First-principles data

When Ni1 P2 Th2 (P6₃/mmc) is calculated with r²SCAN, the G-modulus is 70 GPa and the Young modulus is 179 GPa.
We ran r2SCAN+rVV10 on KCoSe2 (C2/c) and found that its G-modulus is 11 GPa and its Young modulus is 29 GPa.
We ran r²SCAN on B1 Os1 (P6̄m2) and found that its G-modulus is 233 GPa and its Young modulus is 579 GPa.
We ran r²SCAN on Cr3 Si1 Te3 (R3̄m) and found that its G-modulus is 33 GPa and its Young modulus is 80 GPa.
When Be1 Ni1 Si1 (Cmce) is calculated with r²SCAN, the G-modulus is 98 GPa and the Young modulus is 240 GPa.
We ran r²SCAN on B4 Be4 Nb3 Ta1 (Pmm2) and found that its G-modulus is 224 GPa and its Young modulus is 513 GPa.
When I3 V1 (P6₃/mcm) is calculated with r2SCAN+U+rVV10, the G-modulus is 7 GPa and the Young modulus is 19 GPa.
When Co2 Ti3 W5 (P4/mmm) is calculated with r²SCAN, the G-modulus is 108 GPa and the Young modulus is 278 GPa.
When Be1 Fe4 Si1 V2 (P4/mmm) is calculated with r²SCAN, the G-modulus is 172 GPa and the Young modulus is 425 GPa.
When Ca7 La2 O9 Y2 (I4/mmm) is calculated with r²SCAN, the G-modulus is 61 GPa and the Young modulus is 147 GPa.
When Fe1 Ir1 Na2 O6 (R3) is calculated with r2SCAN+U, the G-modulus is 33 GPa and the Young modulus is 88 GPa.
When Al1 Sb1 is calculated with r²SCAN, the G-modulus is 33 GPa and the Young modulus is 82 GPa. In the lab, Al1 Sb1 (F-43m) shows a shear modulus of 33 GPa (polycrystal, 298 K) and a Young's modulus of 79.4 GPa (zincblende, isotropic polycrystal average).